crystal  symmetry  functional  formation energy [eV/atom]  observed
CdCl2-type CoCl2  -  r²SCAN+rVV10  -1.06  formation enthalpy -325.5 kJ/mol (CdCl2 type)
KLiSe  Pnma  HSE06 hybrid DFT  -1.29  -